When the reaction Co(CH2CHCH2)(CO)3(g) + 2 SiH3N(CH3)2(g) → CoSi2(s) + 5/2 C2H2(g) + 2 HCN(g) + 3 CO(g) + 8 H2(g) is calculated with RPBE//rev-vdW-DF2 (remark: this method missed its lab check, putting depositions too far uphill), the electronic energy of reaction is 10.76 eV, the ΔG_rxn (200 °C, each gas at 1 bar) is 1.24 eV, the ΔG_rxn (300 °C, each gas at 1 bar) is -0.40 eV and the ΔG_rxn (400 °C, each gas at 1 bar) is -2.05 eV. When the reaction Cu(hfac)(cod)(g) + 11/2 O3(g) → Cu(s) + cod(g) + 5/4 CF4(g) + 15/4 CO2(g) + 11/2 O2(g) + HF(g) (cod: 1,5-cyclooctadiene, hfac: hexafluoroacetylacetonate) is calculated with RPBE//rev-vdW-DF2 (remark: this method missed its lab check, putting depositions too far uphill), the electronic energy of reaction is -21.44 eV, the ΔG_rxn (200 °C, each gas at 1 bar) is -25.68 eV, the ΔG_rxn (300 °C, each gas at 1 bar) is -26.55 eV and the ΔG_rxn (400 °C, each gas at 1 bar) is -27.41 eV. When the reaction Sc(Me-amd)Cp2(g) + SiH3CH3(g) → ScSi(s) + 5/2 CpH(g) + 3/2 HCN(g) + 9/4 H2(g) + 1/4 N2(g) + CH4(g) (Me-amd: N,N'-dimethylacetamidinate) is calculated with optB88-vdW//rev-vdW-DF2 (remark: this method missed its lab check, putting depositions too far uphill), the electronic energy of reaction is 5.74 eV, the ΔG_rxn (200 °C, each gas at 1 bar) is 1.67 eV, the ΔG_rxn (300 °C, each gas at 1 bar) is 0.93 eV and the ΔG_rxn (400 °C, each gas at 1 bar) is 0.20 eV. When the reaction Co(acac)2(g) + 5/3 (CH3)2NNH2(g) → Co(s) + 5/3 CH3NCH2(g) + 5/3 HCN(g) + 4 CO(g) + 13/3 CH4(g) (acac: acetylacetonate) is calculated with rev-vdW-DF2 (remark: this method missed its lab check, putting depositions too far uphill), the electronic energy of reaction is 4.50 eV, the ΔG_rxn (200 °C, each gas at 1 bar) is -3.02 eV, the ΔG_rxn (300 °C, each gas at 1 bar) is -4.41 eV and the ΔG_rxn (400 °C, each gas at 1 bar) is -5.78 eV. When the reaction Ir(EtCp)(cod)(g) + 13/12 HCHO(g) → Ir(s) + 13/6 cyclo[C(CHCH3)CHCHCHCH](g) + 11/12 CH4(g) + 13/12 H2O(g) (cod: 1,5-cyclooctadiene) is calculated with rev-vdW-DF2 (remark: this method missed its lab check, putting depositions too far uphill), the electronic energy of reaction is 0.01 eV, the ΔG_rxn (200 °C, each gas at 1 bar) is -2.05 eV, the ΔG_rxn (300 °C, each gas at 1 bar) is -2.45 eV and the ΔG_rxn (400 °C, each gas at 1 bar) is -2.85 eV. We ran rev-vdW-DF2 on Ni deposition via NiCl2(g) + 1/4 Si2H6(g) → Ni(s) + 1/2 SiCl4(g) + 3/4 H2(g) (remark: this method missed its lab check, putting depositions too far uphill) and found that its electronic energy of reaction is -3.03 eV, its ΔG_rxn (200 °C, each gas at 1 bar) is -2.75 eV, its ΔG_rxn (300 °C, each gas at 1 bar) is -2.69 eV and its ΔG_rxn (400 °C, each gas at 1 bar) is -2.62 eV. When the reaction 3 Ni(s) + Al(CH3)3(g) → Ni3Al(s) + 3/4 C(s) + 9/4 CH4(g) is calculated with optB88-vdW//rev-vdW-DF2 (remark: this method missed its lab check, putting depositions too far uphill), the electronic energy of reaction is -2.85 eV, the ΔG_rxn (200 °C, each gas at 1 bar) is -3.18 eV, the ΔG_rxn (300 °C, each gas at 1 bar) is -3.26 eV and the ΔG_rxn (400 °C, each gas at 1 bar) is -3.32 eV. When the reaction WOCl4(g) + 3 SiH3N(CH3)2(g) → WSi2(s) + SiCl4(g) + 2 CH3NCH2(g) + HCN(g) + CO(g) + 8 H2(g) is calculated with RPBE//rev-vdW-DF2 (remark: this method missed its lab check, putting depositions too far uphill), the electronic energy of reaction is 3.71 eV, the ΔG_rxn (200 °C, each gas at 1 bar) is -2.67 eV, the ΔG_rxn (300 °C, each gas at 1 bar) is -3.76 eV and the ΔG_rxn (400 °C, each gas at 1 bar) is -4.86 eV. When the reaction Ru(dmpd)2(g) + CH3OH(g) → Ru(s) + 2 Hdmpd(g) + HCHO(g) (Hdmpd: 2,4-dimethyl-1,3-pentadiene, dmpd: 2,4-dimethylpentadienyl) is calculated with optB88-vdW//rev-vdW-DF2 (remark: this method missed its lab check, putting depositions too far uphill), the electronic energy of reaction is -0.14 eV, the ΔG_rxn (200 °C, each gas at 1 bar) is -1.40 eV, the ΔG_rxn (300 °C, each gas at 1 bar) is -1.65 eV and the ΔG_rxn (400 °C, each gas at 1 bar) is -1.89 eV. We ran RPBE//rev-vdW-DF2 on the reaction Rh(MeCp)(chd)(g) + 12 HCOOH(g) → Rh(s) + 24 CO(g) + 39/2 H2(g) (chd: 1,3-cyclohexadiene) (remark: this method missed its lab check, putting depositions too far uphill) and found that its electronic energy of reaction is 25.02 eV, its ΔG_rxn (200 °C, each gas at 1 bar) is -0.35 eV, its ΔG_rxn (300 °C, each gas at 1 bar) is -4.57 eV and its ΔG_rxn (400 °C, each gas at 1 bar) is -8.83 eV. We ran rev-vdW-DF2 on the gas-to-solid reaction forming one MoSi2(s) from MoI4(g) and 4/3 Si3H8(g), with 2 SiI2(g) and 16/3 H2(g) as by-products (remark: this method missed its lab check, putting depositions too far uphill) and found that its electronic energy of reaction is -1.26 eV, its ΔG_rxn (200 °C, each gas at 1 bar) is -4.09 eV, its ΔG_rxn (300 °C, each gas at 1 bar) is -4.61 eV and its ΔG_rxn (400 °C, each gas at 1 bar) is -5.14 eV. When the reaction 13/2 [Al(N(CH3)2)3]2(g) + 12 Ti(CH3)Cl3(g) → Ti3Al(s) + 12 Al(N(CH3)2)2(CH3)(g) + 9 TiCl4(g) + 15 CH3NCH2(g) + 15/2 H2(g) is calculated with RPBE//rev-vdW-DF2 (remark: this method missed its lab check, putting depositions too far uphill), the electronic energy of reaction is 21.17 eV, the ΔG_rxn (200 °C, each gas at 1 bar) is -1.41 eV, the ΔG_rxn (300 °C, each gas at 1 bar) is -5.51 eV and the ΔG_rxn (400 °C, each gas at 1 bar) is -9.59 eV. We ran r2SCAN+rVV10//rev-vdW-DF2 on the reaction of Co2(CO)8(g) with SiH2I2(g) to give Co2Si(s), 8 CO(g) and 2 HI(g) (remark: this method missed its lab check, putting depositions too far uphill) and found that its electronic energy of reaction is 6.56 eV, its ΔG_rxn (200 °C, each gas at 1 bar) is 0.64 eV, its ΔG_rxn (300 °C, each gas at 1 bar) is -0.47 eV and its ΔG_rxn (400 °C, each gas at 1 bar) is -1.58 eV. When the reaction 8 Ti(CH3)Cl3(g) + 2 SiH4(g) → TiSi2(s) + 3 TiCl4(g) + 4 TiCl3(g) + 8 CH4(g) is calculated with rev-vdW-DF2 (remark: this method missed its lab check, putting depositions too far uphill), the electronic energy of reaction is -3.72 eV, the ΔG_rxn (200 °C, each gas at 1 bar) is -5.57 eV, the ΔG_rxn (300 °C, each gas at 1 bar) is -6.07 eV and the ΔG_rxn (400 °C, each gas at 1 bar) is -6.54 eV. When the reaction Ni(CH2CHCH2)2(g) + SiH2I2(g) → NiSi(s) + 3 C2H2(g) + 3 H2(g) + I2(g) is calculated with rev-vdW-DF2 (remark: this method missed its lab check, putting depositions too far uphill), the electronic energy of reaction is 6.34 eV, the ΔG_rxn (200 °C, each gas at 1 bar) is 2.51 eV, the ΔG_rxn (300 °C, each gas at 1 bar) is 1.85 eV and the ΔG_rxn (400 °C, each gas at 1 bar) is 1.17 eV. When the reaction MoH2Cp2(g) + 13 O2(g) → Mo(s) + 10 CO2(g) + 6 H2O(g) is calculated with rev-vdW-DF2 (remark: this method missed its lab check, putting depositions too far uphill), the electronic energy of reaction is -55.02 eV, the ΔG_rxn (200 °C, each gas at 1 bar) is -55.65 eV, the ΔG_rxn (300 °C, each gas at 1 bar) is -55.89 eV and the ΔG_rxn (400 °C, each gas at 1 bar) is -56.14 eV.